Relaxed structures from a DFT study of interstitial H in amorphous In2O3 (in cells of 150 atoms)

They can include metastable forms and reference structures, such as a clean host or a free molecule. Learned potentials proposed many of the starting structures, and made any amorphous part.

A periodic cell (HIn60O90, charge +1), relaxed in r2SCAN:
151
Lattice="12.5541 0 0 0 12.5541 0 0 0 12.5541" pbc="T T T"
In 1.517 0.299 0.049
O 7.864 10.187 0.199
O 2.491 8.113 0.476
In 9.938 9.092 0.634
In 3.375 10.207 0.757
O 3.269 12.359 1.011
O 2.309 3.144 1.149
O 11.832 7.55 1.171
In 0.618 9.124 1.187
O 11.374 2.255 1.276
O 5.322 2.402 1.272
O 8.414 2.871 1.274
In 8.251 6.348 1.435
O 6.104 7.486 1.431
In 2.029 6.193 1.504
In 11.323 12.543 1.589
O 4.053 5.524 1.67
O 9.222 12.326 1.704
In 5.214 0.23 1.771
In 6.826 9.393 1.778
O 11.412 10.246 1.808
O 0.241 5.043 1.932
O 10.107 5.391 1.915
O 0.81 0.675 2.122
O 5.075 10.604 2.087
O 8.719 8.302 2.244
In 0.613 2.965 2.36
In 10.032 3.366 2.519
O 1.965 10.156 2.532
In 3.792 3.209 2.57
In 6.929 2.962 2.689
O 7.083 5.17 2.813
In 11.678 6.399 3.146
In 5.384 6.565 3.123
O 6.751 0.774 3.205
O 1.643 7.169 3.304
In 2.268 12.239 3.284
O 3.9 1.008 3.375
O 7.293 10.245 3.637
O 10.957 12.28 3.642
In 8.477 12.069 3.657
O 11.69 2.904 3.909
In 11.375 10.155 3.929
O 5.287 3.251 4.043
O 2.154 3.686 3.976
O 4.45 8.496 4.034
O 8.54 3.264 4.203
O 10.899 8.075 4.189
In 2.269 9.041 4.299
In 5.29 10.36 4.407
O 6.975 7.254 4.527
In 8.603 8.634 4.457
In 8.097 5.439 4.717
O 10.15 5.496 4.816
O 4.433 5.84 4.82
In 11.835 0.989 4.935
In 5.377 1.151 4.915
In 2.204 5.765 4.943
O 3.199 11.019 4.86
O 9.561 10.457 4.97
O 1.373 0.752 5.052
O 0.473 9.973 5.117
O 0.103 5.822 5.153
O 8.542 0.494 5.481
In 11.471 4.092 5.741
O 5.809 11.852 5.694
In 2.099 2.632 5.895
In 4.961 7.582 5.944
O 2.587 7.708 5.899
In 5.155 4.161 5.982
In 11.092 7.052 6.147
In 8.417 2.424 6.192
O 10.643 2.187 6.326
O 9.122 7.74 6.343
O 6.28 2.357 6.4
O 7.043 4.995 6.435
O 3.744 1.474 6.493
O 6.161 9.184 6.507
O 3.087 4.454 6.585
O 11.575 12.121 6.567
In 9.497 11.754 6.711
In 2.651 12.101 6.652
O 0.49 3.375 6.962
In 12.472 10.308 7.139
O 12.301 8.155 7.533
O 11.105 5.261 7.592
In 6.16 11.13 7.64
O 1.905 10.341 7.715
O 4.285 6.99 7.838
In 2.087 8.158 7.822
In 7.827 8.43 7.778
O 1.221 0.862 7.873
O 8.359 10.494 7.853
In 11.676 1.322 7.997
In 5.084 1.652 8.208
O 8.648 3.095 8.226
O 4.163 11.869 8.176
O 6.75 0.476 8.36
O 5.171 3.915 8.425
In 7.128 4.665 8.516
O 9.928 0.228 8.64
In 3.489 5.182 8.621
In 0.404 4.711 8.656
O 1.688 6.372 8.893
O 6.921 6.841 8.856
O 11.524 10.335 9.038
O 6.11 9.722 9.221
In 10.228 4.396 9.374
In 8.268 1.248 9.522
O 11.689 2.835 9.497
In 11.409 7.979 9.504
O 9.3 8.371 9.497
In 2.014 1.532 9.634
O 2.138 3.761 9.565
In 5.095 7.892 9.573
O 3.068 8.768 9.626
In 9.518 10.633 9.7
In 3.226 10.862 9.731
O 4.065 1.494 10.078
O 8.45 5.05 10.099
O 11.585 5.963 10.176
O 1.682 12.092 10.425
O 7.974 11.741 10.539
O 6.939 2.644 10.593
H 4.623 4.123 10.74
O 3.996 6.347 10.708
In 8.071 7.038 10.756
O 0.32 8.589 10.842
In 12.484 10.761 10.938
In 2.055 7.407 10.981
In 6.412 10.366 11.204
O 9.319 1.56 11.387
O 6.274 8.005 11.362
O 1.099 2.107 11.494
O 4.363 10.45 11.48
In 11.383 2.139 11.648
O 10.504 10.23 11.552
In 5.347 1.934 11.708
In 2.251 3.875 11.743
O 4.41 3.926 11.665
O 10.46 4.08 11.723
In 8.324 3.624 11.879
O 11.929 0.082 12.095
O 1.296 5.7 12.062
O 9.496 7.164 12.3
O 7.192 5.419 12.379
In 5.237 6.216 12.447
O 6.226 0.13 12.451
In 11.404 5.849 12.457
O 1.316 10.649 12.539
In 8.332 12.498 12.469

A periodic cell (HIn60O90, charge +1), relaxed in HSE06:
151
Lattice="12.5541 0 0 0 12.5541 0 0 0 12.5541" pbc="T T T"
O 1.293 10.645 0
In 1.503 0.286 0.054
O 7.849 10.202 0.209
O 2.466 8.133 0.48
In 9.946 9.084 0.634
In 3.362 10.218 0.765
O 3.261 12.359 1.001
O 2.292 3.191 1.165
O 11.839 7.554 1.154
In 0.617 9.133 1.215
O 11.372 2.264 1.28
O 5.303 2.398 1.276
O 8.402 2.896 1.277
In 8.248 6.354 1.436
O 6.112 7.504 1.443
In 2.041 6.203 1.503
In 11.323 12.551 1.596
O 4.067 5.571 1.656
O 9.22 12.35 1.708
In 5.199 0.233 1.765
In 6.829 9.404 1.782
O 11.405 10.238 1.819
O 0.246 5.069 1.944
O 10.096 5.394 1.936
O 0.816 0.683 2.118
O 5.068 10.61 2.091
O 8.722 8.31 2.227
In 0.599 2.988 2.36
In 10.021 3.366 2.514
O 1.963 10.159 2.55
In 3.777 3.181 2.571
In 6.915 2.964 2.683
O 7.081 5.172 2.808
In 11.663 6.395 3.14
In 5.397 6.576 3.129
O 6.73 0.773 3.205
O 1.7 7.167 3.315
In 2.248 12.245 3.301
O 3.889 0.996 3.379
O 7.281 10.249 3.634
In 8.458 12.071 3.648
O 10.993 12.28 3.639
O 11.682 2.908 3.904
In 11.368 10.157 3.931
O 5.272 3.245 4.03
O 2.159 3.687 3.979
O 4.452 8.516 4.067
O 8.534 3.261 4.194
O 10.899 8.068 4.173
In 2.263 9.045 4.32
In 8.61 8.637 4.443
In 5.274 10.379 4.386
O 7.015 7.251 4.505
In 8.105 5.432 4.697
O 10.148 5.489 4.849
O 4.452 5.865 4.825
In 11.826 0.994 4.944
In 5.364 1.139 4.915
In 2.212 5.771 4.94
O 9.547 10.468 4.939
O 3.175 11.031 4.87
O 1.358 0.76 5.067
O 0.105 5.832 5.139
O 0.448 9.942 5.123
O 8.562 0.501 5.465
In 11.49 4.096 5.741
O 5.795 11.84 5.694
In 2.114 2.633 5.878
O 2.589 7.712 5.927
In 5.174 4.169 5.954
In 4.932 7.603 5.963
In 11.096 7.052 6.135
In 8.414 2.424 6.18
O 10.664 2.195 6.329
O 9.154 7.785 6.337
O 6.269 2.347 6.377
O 7.062 4.967 6.41
O 3.728 1.456 6.511
O 6.166 9.159 6.542
O 3.121 4.443 6.56
O 11.547 12.107 6.562
In 9.478 11.746 6.702
In 2.638 12.093 6.676
O 0.525 3.401 6.935
In 12.455 10.309 7.141
O 12.28 8.158 7.536
O 11.132 5.248 7.606
In 6.141 11.121 7.647
O 1.875 10.33 7.705
O 4.321 6.951 7.847
In 2.053 8.161 7.839
In 7.846 8.431 7.763
O 1.18 0.848 7.914
O 8.357 10.495 7.859
In 11.649 1.306 8.008
In 5.09 1.674 8.196
O 8.628 3.086 8.208
O 4.142 11.826 8.177
O 6.723 0.469 8.377
O 5.193 3.92 8.423
In 7.144 4.677 8.487
O 9.9 0.237 8.622
In 0.421 4.695 8.641
In 3.494 5.163 8.594
O 6.958 6.845 8.842
O 1.702 6.352 8.874
O 11.517 10.362 9.04
O 6.081 9.732 9.236
In 10.242 4.402 9.38
In 8.254 1.24 9.523
O 11.675 2.833 9.495
In 11.41 7.981 9.504
O 9.312 8.371 9.495
In 2.021 1.51 9.646
O 2.14 3.755 9.562
In 5.116 7.876 9.562
O 3.088 8.755 9.607
In 9.521 10.627 9.704
In 3.25 10.84 9.754
O 4.071 1.499 10.054
O 8.456 5.037 10.083
O 11.569 5.977 10.194
O 1.707 12.068 10.443
O 6.952 2.625 10.621
O 7.987 11.726 10.556
H 4.599 4.121 10.744
O 4.02 6.365 10.733
In 8.09 7.027 10.743
O 0.37 8.598 10.759
In 12.495 10.744 10.934
In 2.08 7.408 10.987
In 6.421 10.34 11.205
O 6.307 7.996 11.342
O 9.32 1.55 11.386
O 1.109 2.096 11.496
O 10.526 10.181 11.542
O 4.374 10.433 11.504
In 5.342 1.935 11.7
In 11.373 2.134 11.655
In 2.24 3.873 11.742
O 4.383 3.898 11.657
O 10.461 4.079 11.733
In 8.325 3.626 11.878
O 11.924 0.083 12.106
O 1.325 5.705 12.065
O 9.493 7.159 12.302
O 7.201 5.428 12.378
In 11.385 5.865 12.446
O 6.224 0.156 12.465
In 5.257 6.242 12.457
In 8.317 12.509 12.476

A periodic cell (HIn60O90, charge -1), relaxed in r2SCAN:
151
Lattice="12.5541 0 0 0 12.5541 0 0 0 12.5541" pbc="T T T"
In 8.289 0.178 0.018
O 1.317 10.737 0.059
O 7.921 10.402 0.376
O 2.448 8.101 0.578
In 9.825 9.183 0.602
In 3.331 10.091 0.846
In 0.532 9.128 1.081
O 11.348 2.236 1.224
O 5.304 2.539 1.249
O 8.344 2.854 1.169
O 2.239 3.472 1.181
O 6.058 7.409 1.35
O 11.813 7.533 1.269
O 3.206 12.161 1.282
In 8.185 6.357 1.38
In 1.995 6.081 1.537
In 11.408 12.538 1.535
In 5.124 0.305 1.649
In 6.795 9.329 1.72
O 11.325 10.244 1.745
O 9.28 -0.001 1.784
O 4.068 5.484 1.82
O 0.109 5.056 1.923
O 0.88 0.792 2.002
O 9.986 5.359 1.97
O 5.087 10.549 2.078
O 8.679 8.283 2.232
In 0.561 2.974 2.306
In 9.977 3.288 2.43
In 6.886 2.973 2.643
In 3.777 3.268 2.558
O 1.784 10.078 2.599
O 7.033 5.17 2.76
O 6.663 0.746 3.11
In 11.564 6.355 3.168
In 5.392 6.606 3.182
In 2.209 12.226 3.24
O 3.819 1.108 3.326
O 1.786 7.078 3.351
O 7.263 10.174 3.62
In 8.369 12.018 3.6
O 11.243 12.211 3.576
O 11.646 2.887 3.868
O 2.12 3.736 3.907
In 11.424 10.134 3.884
O 8.522 3.228 4.109
O 5.27 3.289 4.071
O 4.474 8.46 4.102
O 10.909 8.065 4.186
In 2.235 9.004 4.335
In 5.227 10.389 4.266
In 8.648 8.615 4.418
O 7.045 7.222 4.54
In 8.117 5.389 4.63
In 5.304 1.137 4.825
O 3.176 11.017 4.797
In 11.792 0.994 4.947
O 10.157 5.502 4.87
O 9.56 10.484 4.871
O 1.336 0.694 5.007
In 2.236 5.773 4.96
O 4.504 5.836 4.962
O 0.113 5.797 5.191
O 0.426 9.831 5.175
O 8.559 0.484 5.385
O 5.834 11.817 5.59
In 2.113 2.614 5.69
In 11.412 4.051 5.716
O 2.627 7.717 5.973
In 8.348 2.415 6.145
In 5.191 4.168 6.058
In 4.898 7.601 6.08
In 11.218 7.08 6.19
O 10.551 2.167 6.291
O 6.225 2.271 6.335
O 9.257 7.779 6.319
O 3.696 1.487 6.364
O 7.235 4.791 6.389
O 11.522 12.079 6.533
O 2.765 4.515 6.636
In 2.576 12.103 6.613
O 6.204 9.079 6.698
In 9.439 11.727 6.668
O 0.41 3.072 6.778
In 12.515 10.313 7.167
O 11.44 5.247 7.637
O 12.367 8.158 7.639
O 1.962 10.305 7.649
In 6.147 11.106 7.559
In 7.955 8.345 7.752
O 1.133 0.704 7.924
In 2.175 8.145 7.934
O 8.322 10.457 7.867
In 11.625 1.296 7.971
In 0.974 4.702 8.024
O 4.328 7.002 8.02
O 4.141 11.968 8.022
In 5.098 1.551 8.051
O 8.581 2.951 8.171
O 5.229 4.014 8.237
O 6.801 0.413 8.284
In 7.262 4.585 8.522
O 9.889 0.157 8.611
O 6.976 6.82 8.876
O 1.837 6.356 9.033
O 11.598 10.397 9.062
In 3.801 5.196 9.22
O 5.633 10.132 9.337
O 9.351 8.414 9.443
In 8.246 1.255 9.494
O 11.619 2.706 9.505
O 2.179 3.721 9.469
In 10.651 4.575 9.521
In 2.028 1.516 9.579
In 11.465 8.157 9.637
In 5.213 8.076 9.652
O 3.072 8.86 9.716
In 9.542 10.701 9.696
In 3.495 10.926 9.747
O 4.096 1.554 9.819
O 8.685 5.048 9.994
O 11.509 6.253 10.425
O 6.906 2.71 10.547
O 1.856 12.093 10.452
O 8.047 11.816 10.626
In 8.171 7.043 10.711
O 4.165 6.651 10.873
In 0.032 10.85 10.938
O 0.399 8.692 11.005
In 2.106 7.477 11.061
O 6.646 8.406 11.209
In 6.443 10.57 11.29
O 9.313 1.625 11.351
O 1.055 2.127 11.448
O 4.292 4.137 11.413
O 10.574 10.102 11.457
In 5.159 2.142 11.581
In 11.406 2.109 11.592
In 2.216 3.852 11.683
O 4.386 10.53 11.667
In 8.384 3.645 11.764
O 10.558 4.103 11.759
O 11.954 0.074 12.04
O 1.372 5.733 12.073
H 3.444 1.467 12.198
O 7.212 5.437 12.239
O 6.199 0.263 12.391
O 9.456 7.203 12.358
In 1.734 0.366 12.549
In 5.163 5.802 12.526
In 11.392 5.903 12.542

A periodic cell (HIn60O90, charge -1), relaxed in HSE06:
151
Lattice="12.5541 0 0 0 12.5541 0 0 0 12.5541" pbc="T T T"
In 8.272 0.184 0.005
In 1.707 0.383 0.005
In 11.333 5.931 -0.001
O 1.298 10.746 0.061
O 7.867 10.386 0.378
O 2.444 8.143 0.562
In 9.755 9.251 0.58
In 3.318 10.122 0.837
In 0.525 9.155 1.094
O 11.342 2.237 1.234
O 8.355 2.886 1.182
O 2.251 3.308 1.174
O 5.308 2.544 1.265
O 11.967 7.459 1.284
O 3.194 12.185 1.27
In 8.181 6.378 1.387
O 6.05 7.41 1.367
In 1.973 6.165 1.537
In 11.391 12.544 1.541
In 5.111 0.326 1.647
In 6.761 9.331 1.745
O 11.298 10.209 1.744
O 4.043 5.495 1.809
O 9.262 12.502 1.761
O 0.856 0.764 2.017
O 0.166 5.028 1.969
O 10.007 5.383 1.96
O 5.061 10.556 2.086
O 8.663 8.307 2.216
In 0.569 2.959 2.318
In 9.988 3.311 2.428
In 6.887 2.975 2.642
In 3.777 3.277 2.557
O 1.786 10.082 2.604
O 7.044 5.173 2.755
O 6.654 0.747 3.115
In 11.597 6.337 3.175
In 5.396 6.598 3.191
In 2.208 12.231 3.241
O 3.824 1.091 3.332
O 1.832 7.091 3.378
O 7.242 10.184 3.623
In 8.35 12.018 3.591
O 11.233 12.202 3.574
O 11.647 2.876 3.871
O 2.141 3.731 3.918
In 11.4 10.123 3.879
O 8.526 3.224 4.098
O 5.268 3.29 4.068
O 4.49 8.468 4.128
O 10.9 8.043 4.165
In 5.201 10.404 4.259
In 8.648 8.615 4.405
In 2.222 9.017 4.35
O 7.083 7.21 4.507
In 8.134 5.383 4.617
In 5.296 1.133 4.822
O 3.15 11.018 4.802
In 11.789 0.98 4.944
O 10.167 5.478 4.881
O 9.544 10.48 4.854
O 1.326 0.696 5.015
In 2.244 5.773 4.963
O 4.528 5.849 4.979
O 0.116 5.803 5.185
O 0.392 9.81 5.165
O 8.554 0.477 5.377
O 5.796 11.809 5.602
In 2.115 2.612 5.689
In 11.431 4.042 5.722
O 2.626 7.728 5.985
In 8.341 2.408 6.129
In 5.215 4.17 6.051
In 4.878 7.618 6.095
In 11.216 7.073 6.174
O 10.562 2.162 6.289
O 6.209 2.259 6.329
O 9.269 7.791 6.309
O 3.68 1.469 6.364
O 7.26 4.764 6.361
O 11.507 12.069 6.533
O 2.759 4.519 6.624
In 2.563 12.102 6.627
O 6.212 9.058 6.728
In 9.432 11.727 6.658
O 0.425 3.083 6.776
In 12.494 10.304 7.158
O 12.339 8.16 7.628
O 1.931 10.299 7.621
In 6.138 11.088 7.562
O 11.467 5.237 7.654
In 7.981 8.347 7.748
In 2.172 8.156 7.939
O 8.336 10.456 7.86
O 1.114 0.717 7.952
In 11.612 1.297 7.978
In 5.092 1.518 8.028
In 1.001 4.705 8.017
O 4.337 7.008 8.027
O 4.121 11.947 8.036
O 8.527 2.923 8.149
O 5.249 4.066 8.222
O 6.783 0.389 8.298
In 7.284 4.604 8.49
O 9.873 0.161 8.599
O 7.016 6.818 8.857
O 1.841 6.37 9.02
O 11.598 10.408 9.063
In 3.806 5.201 9.225
O 5.627 10.124 9.339
O 9.368 8.416 9.445
In 8.234 1.252 9.49
O 11.569 2.695 9.518
O 2.184 3.742 9.483
In 10.678 4.59 9.544
In 2.039 1.518 9.59
In 5.227 8.066 9.638
In 11.474 8.159 9.623
O 3.079 8.863 9.708
In 9.549 10.712 9.684
O 4.1 1.599 9.782
In 3.501 10.919 9.771
O 8.699 5.035 9.982
O 11.495 6.272 10.454
O 1.867 12.092 10.464
O 6.918 2.683 10.583
O 8.046 11.798 10.633
In 8.191 7.037 10.701
O 4.185 6.647 10.865
In 0.03 10.855 10.937
O 0.414 8.705 10.956
In 2.116 7.484 11.059
O 6.665 8.392 11.173
In 6.447 10.544 11.276
O 9.309 1.618 11.354
O 1.056 2.13 11.433
O 4.307 4.133 11.434
O 10.563 10.138 11.459
In 5.157 2.137 11.573
In 11.397 2.111 11.602
In 2.242 3.836 11.716
O 4.401 10.526 11.673
In 8.382 3.644 11.768
O 10.554 4.112 11.774
O 11.957 0.084 12.056
O 1.459 5.728 12.085
H 3.469 1.451 12.154
O 7.225 5.455 12.245
O 6.199 0.276 12.412
O 9.459 7.242 12.371
In 5.164 5.797 12.527

A periodic cell (HIn60O90, charge +1), relaxed in r2SCAN:
151
Lattice="12.5541 0 0 0 12.5541 0 0 0 12.5541" pbc="T T T"
O 1.282 10.669 0.021
In 1.531 0.312 0.052
O 7.876 10.306 0.313
O 2.444 8.115 0.531
In 9.82 9.164 0.611
In 3.317 10.175 0.819
O 3.228 12.339 1.09
O 2.292 3.01 1.164
O 11.928 7.443 1.224
In 0.551 9.121 1.162
O 11.367 2.241 1.271
O 5.329 2.413 1.303
O 8.414 2.867 1.267
O 6 7.408 1.311
In 8.239 6.313 1.409
In 1.976 6.199 1.53
In 11.322 12.524 1.585
In 6.749 9.316 1.722
O 9.225 12.443 1.734
In 5.192 0.235 1.754
O 3.985 5.418 1.754
O 11.33 10.206 1.8
O 10.09 5.358 1.902
O 0.25 4.98 1.98
O 0.774 0.648 2.136
O 5.055 10.597 2.1
O 8.648 8.256 2.208
In 0.6 2.917 2.373
In 10.03 3.341 2.523
In 3.77 3.206 2.578
O 1.897 10.13 2.557
In 6.934 2.941 2.686
O 7.065 5.157 2.801
In 11.648 6.347 3.146
In 5.357 6.579 3.092
O 6.739 0.75 3.206
In 2.258 12.232 3.271
O 3.898 0.997 3.386
O 1.692 7.143 3.351
O 7.279 10.203 3.59
In 8.454 12.029 3.648
O 10.957 12.224 3.65
O 11.67 2.861 3.92
In 11.356 10.119 3.932
O 5.298 3.216 4.032
O 2.179 3.697 4.04
O 4.463 8.495 4.06
O 8.498 3.251 4.243
O 10.866 8.044 4.165
In 2.257 9.021 4.319
In 5.258 10.39 4.322
In 8.583 8.603 4.405
O 6.951 7.237 4.499
In 8.085 5.432 4.722
O 10.146 5.442 4.795
O 4.412 5.854 4.801
O 3.186 11.011 4.839
In 11.818 0.945 4.945
In 5.374 1.144 4.916
In 2.203 5.765 4.963
O 9.529 10.409 4.994
O 1.358 0.746 5.06
O 0.094 5.811 5.149
O 0.447 9.922 5.122
O 8.54 0.457 5.482
O 5.832 11.823 5.658
In 11.469 4.067 5.751
In 2.105 2.641 5.928
In 5.132 4.166 5.883
O 2.607 7.694 5.932
In 4.98 7.568 5.97
In 11.121 7.033 6.134
In 8.412 2.368 6.212
O 10.657 2.159 6.35
O 9.117 7.618 6.262
O 3.743 1.473 6.43
O 6.928 5.098 6.445
O 6.232 2.405 6.471
O 6.223 9.111 6.611
In 2.593 12.103 6.618
O 11.546 12.077 6.579
O 3.207 4.433 6.711
In 9.462 11.701 6.729
O 0.529 3.45 6.95
In 12.483 10.275 7.142
O 12.301 8.137 7.538
O 11.112 5.255 7.593
In 6.153 11.084 7.595
In 7.936 8.353 7.73
O 1.925 10.335 7.668
O 1.202 0.887 7.864
O 4.312 7.041 7.908
In 2.156 8.184 7.861
O 8.326 10.435 7.915
In 11.656 1.265 8.021
O 4.125 11.982 8.098
In 5.056 1.475 8.162
O 8.642 3.111 8.204
O 6.818 0.435 8.277
In 7.224 4.751 8.472
O 9.9 0.19 8.641
In 0.441 4.732 8.664
In 3.512 5.254 8.75
O 5.261 3.982 8.848
O 1.7 6.413 8.941
O 6.944 6.892 8.878
O 11.563 10.341 9.051
O 5.61 10.043 9.308
In 10.274 4.381 9.381
In 8.253 1.233 9.53
O 11.688 2.796 9.492
In 11.468 7.964 9.518
O 9.376 8.348 9.453
In 2.035 1.52 9.628
O 2.148 3.768 9.559
In 5.137 7.99 9.65
O 3.031 8.813 9.69
In 9.544 10.63 9.723
H 5.221 3.801 9.816
In 3.426 10.886 9.759
O 4.102 1.491 10.045
O 8.505 5.081 10.082
O 11.633 5.941 10.177
O 1.781 12.073 10.431
O 6.972 2.624 10.614
O 7.997 11.757 10.568
O 4.066 6.465 10.762
In 8.125 7.075 10.757
O 0.296 8.569 10.938
In 12.537 10.764 10.924
In 2.079 7.435 11.038
O 6.529 8.316 11.244
In 6.403 10.486 11.252
O 9.345 1.572 11.374
O 1.12 2.101 11.476
O 10.522 10.24 11.547
In 11.415 2.133 11.646
O 4.409 3.944 11.615
O 4.358 10.476 11.63
In 5.32 2.035 11.723
O 10.489 4.08 11.718
In 2.327 3.842 11.763
In 8.368 3.617 11.863
O 11.946 0.081 12.084
O 1.346 5.67 12.08
O 7.212 5.413 12.327
O 9.538 7.184 12.312
O 6.204 0.181 12.431
In 11.429 5.851 12.444
In 8.316 0.024 12.504
In 5.146 5.791 12.47

A periodic cell (HIn60O90, charge +1), relaxed in HSE06:
151
Lattice="12.5541 0 0 0 12.5541 0 0 0 12.5541" pbc="T T T"
O 1.259 10.666 0.025
In 1.517 0.302 0.051
O 7.835 10.313 0.326
O 2.436 8.137 0.526
In 9.764 9.216 0.594
In 3.303 10.184 0.817
O 3.211 12.335 1.084
O 2.284 3.026 1.18
O 12.037 7.377 1.222
In 0.544 9.127 1.17
O 11.358 2.239 1.272
O 5.316 2.423 1.31
O 8.408 2.88 1.269
O 5.998 7.416 1.333
In 8.231 6.329 1.411
In 1.953 6.218 1.532
In 11.317 12.532 1.586
In 5.166 0.25 1.747
In 6.725 9.322 1.739
O 9.22 12.414 1.729
O 3.984 5.441 1.76
O 11.31 10.172 1.789
O 10.074 5.366 1.921
O 0.277 4.966 2.042
O 0.776 0.652 2.128
O 5.036 10.607 2.1
O 8.635 8.274 2.191
In 0.592 2.911 2.37
In 10.028 3.345 2.513
In 3.77 3.236 2.571
O 1.885 10.13 2.563
In 6.926 2.937 2.683
O 7.065 5.156 2.792
In 11.64 6.328 3.142
In 5.368 6.583 3.11
O 6.718 0.745 3.202
In 2.243 12.238 3.274
O 3.889 0.985 3.385
O 1.761 7.144 3.365
O 7.252 10.202 3.595
In 8.422 12.023 3.638
O 11.005 12.215 3.635
O 11.665 2.856 3.915
In 11.345 10.11 3.916
O 5.293 3.211 4.029
O 2.212 3.712 4.059
O 10.862 8.029 4.138
O 4.473 8.511 4.091
O 8.499 3.243 4.228
In 2.245 9.026 4.33
In 5.227 10.413 4.304
In 8.586 8.604 4.393
O 6.995 7.222 4.491
In 8.099 5.414 4.693
O 10.148 5.433 4.832
O 4.442 5.872 4.827
O 3.155 11.017 4.84
In 5.353 1.134 4.909
O 9.512 10.427 4.944
In 11.811 0.942 4.95
In 2.217 5.77 4.955
O 1.344 0.753 5.072
O 0.102 5.821 5.144
O 0.412 9.882 5.118
O 8.553 0.466 5.463
In 11.493 4.064 5.749
O 5.804 11.812 5.665
In 2.126 2.647 5.912
In 5.159 4.162 5.877
O 2.61 7.698 5.949
In 4.946 7.594 5.99
In 11.13 7.033 6.117
In 8.4 2.373 6.199
O 10.676 2.161 6.35
O 9.162 7.689 6.265
O 3.718 1.441 6.437
O 6.989 5.017 6.421
O 6.212 2.367 6.459
In 2.57 12.096 6.632
O 11.521 12.059 6.572
O 3.252 4.415 6.717
O 6.224 9.086 6.652
In 9.447 11.698 6.706
O 0.566 3.47 6.928
In 12.466 10.267 7.135
O 12.282 8.136 7.538
O 11.143 5.235 7.607
O 1.897 10.32 7.64
In 6.143 11.064 7.597
In 7.956 8.357 7.727
O 1.163 0.869 7.906
O 4.326 7.027 7.922
In 2.144 8.184 7.871
O 8.334 10.44 7.906
In 11.63 1.249 8.027
In 5.038 1.431 8.144
O 4.102 11.954 8.108
O 8.627 3.09 8.192
O 6.792 0.409 8.31
In 7.255 4.759 8.457
O 9.872 0.192 8.626
In 0.463 4.733 8.64
In 3.522 5.242 8.748
O 5.297 4.033 8.851
O 1.714 6.404 8.929
O 6.981 6.887 8.86
O 11.564 10.364 9.05
O 5.606 10.035 9.314
In 10.299 4.383 9.39
In 8.238 1.235 9.529
O 11.666 2.778 9.499
In 11.466 7.972 9.51
O 9.386 8.356 9.454
In 2.031 1.513 9.639
O 2.14 3.774 9.566
In 5.153 7.976 9.642
O 3.039 8.81 9.682
In 9.549 10.649 9.711
H 5.283 3.803 9.8
In 3.438 10.873 9.785
O 4.102 1.531 10.019
O 8.528 5.077 10.073
O 11.621 5.959 10.186
O 1.799 12.064 10.449
O 6.979 2.63 10.634
O 8.002 11.748 10.59
In 8.147 7.071 10.745
O 4.085 6.485 10.783
O 0.318 8.573 10.89
In 12.535 10.753 10.922
In 2.095 7.439 11.046
O 6.559 8.309 11.212
In 6.413 10.463 11.241
O 9.335 1.572 11.375
O 1.126 2.095 11.482
O 10.519 10.23 11.529
O 4.394 3.947 11.643
O 4.376 10.478 11.645
In 5.316 2.057 11.717
In 11.404 2.131 11.65
O 10.493 4.087 11.733
In 2.32 3.84 11.773
In 8.372 3.627 11.867
O 11.939 0.084 12.094
O 1.377 5.673 12.086
O 7.218 5.429 12.329
O 9.543 7.21 12.32
O 6.196 0.224 12.444
In 11.404 5.889 12.41
In 8.291 0.051 12.51
In 5.144 5.787 12.484
